Computed values

With HSE06, we obtain for BeCdN4Si2 (I-4) a theoretical lowest direct bandgap of 4.93 eV and a theoretical fundamental gap including spin–orbit effects of 4.39 eV. With HSE06+D3, we obtain for Cd2SSe (P-4m2) a theoretical lowest direct bandgap of 1.82 eV, a theoretical fundamental gap including spin–orbit effects of 1.72 eV, a density of 5.35 g/cm³ and an energy relative to competing phases of 7 meV atom⁻¹. With HSE06, we obtain for BiNiO4 (I4_1md) a theoretical lowest direct bandgap of 1.54 eV, a density of 7.89 g/cm³ and an energy relative to competing phases of 185 meV atom⁻¹. With HSE06, we obtain for MgO3Zr (R3c) a theoretical lowest direct bandgap of 6.46 eV.